Compound, System, Theory, Remark, Result
amorphous In-Ga oxide (In:Ga = 1:1), "O atom (bonded to 1 In and 2 Ga; 2.74 Å from the defect) at an O vacancy holding one H (charge -1; as H on metal; the missing O was bonded to 2 In and 2 Ga; nearest metals Ga at 2.3 Å, In at 2.3 Å, Ga at 2.5 Å, In at 2.7 Å and Ga at 2.8 Å)", LAK on r²SCAN geometries, "such values missed their lab check; a learned potential made the glass; it may ionize in a larger cell; metals trap two of the electrons, and in HSE06 such forms are almost never as stable as charge +1", C_Q (e²qQ/h) of ¹⁷O 6.06 MHz
a-GaZnO (Ga:Zn = 1:5), "O atom (neighbours Ga at 1.83 Å (which has 4 O), Zn at 2.00 Å (4 O), Zn at 2.01 Å (4 O), Zn at 2.30 Å (5 O)), pristine structure from quench run 1, 1 eV line broadening, absolute energy scale set by the measured peak of ZnO", r²SCAN with half a core hole, such values missed their lab check; a learned potential made the glass, O K-edge absorption onset at a cross section of 0.25 Mb 532.14 eV; O K-edge absorption centroid position in the 528–548 eV window 538.72 eV; O K-edge NEXAFS peak position (1st of 2) 536.6 eV; O K-edge absorption peak energy (2nd of 2 peaks) 539.8 eV